Calculated properties

r2SCAN gives YIn (R3m) (spin polarization neglected) a calculated density of 6.34 g/cm³, an atomization energy per atom of 3.81 eV/atom and a density of states at the Fermi energy of 0.76 per eV per atom.
r2SCAN gives Ag2HgSiTeS3 (Cm) a r2SCAN electronic dielectric constant of 7.83.
r2SCAN gives CeTc4P2 (P42/mnm) a calculated density of 9.05 g/cm³, an energy above the convex hull of competing phases of 32 meV/atom, an atomization energy per atom of 5.87 eV/atom and a density of states at the Fermi energy of 0.67 per eV per atom.
derived from HSE06, and from the study of doping limits (r2SCAN+rVV10, against HSE06's band edges) predicts that Sr4PI5 (C2/m) has an energy span from the hole-doping limit to the electron-doping limit of 2.91 eV.
HSE06 predicts that CuGeAsTe (I212121) has a calculated direct gap Eg^dir of 0.49 eV and a calculated band gap in the presence of spin-orbit coupling of 0.35 eV.
r2SCAN+rVV10 predicts that La2PbTe (P4/mmm) has an atomic volume of 34.9 Å³/atom.
r2SCAN+U gives GdNi(SO4)(OH)3 (Pnma) a shear modulus of 43 GPa and a Young modulus of 109 GPa.
r2SCAN+rVV10 gives Sr2PH (R-3m) a formation enthalpy of -0.97 eV/atom.
r2SCAN gives Ca2Pt2Ge (C2/c) a net spin moment of 0.00 μB/atom.
HSE06 predicts that GeSi2S6 (I-42d) has a calculated energy band gap of 3.87 eV.
r2SCAN gives Ti3S (Cmcm) a formation enthalpy of -0.92 eV/atom.
r2SCAN gives zinc-blende ZnS a calculated density of 4.13 g/cm³, an energy above the convex hull of competing phases of -601 meV/atom and an atomization energy per atom of 3.18 eV/atom. In the lab, ZnS (F-43m) shows a density of 4.087 g/cm³ (cubic (-43m), single crystal) and a cohesive energy of 609 kJ/mol (zinc blende).
r2SCAN gives Ag3Cu3P2S8 (P1) a net spin moment of 0.00 μB/atom.
HSE06 gives Mg4Mo2O9 (P-3c1) a calculated direct gap Eg^dir of 1.49 eV and a calculated band gap in the presence of spin-orbit coupling of 1.44 eV.
r2SCAN predicts that Nb7InGa24 (P4/mmm) has a calculated energy band gap of 0.00 eV.
r2SCAN predicts that YAgGa (C2/m) has a net spin moment of 0.00 μB/atom.